{"compound": "CsAcCdTe₃", "space_group": "No. 63", "method": "r²SCAN+rVV10", "E_form [eV/atom]": -1.37}
{"compound": "LaNi₃PdB", "space_group": "No. 191", "method": "DFT-r2SCAN", "E_form [eV/atom]": -0.50}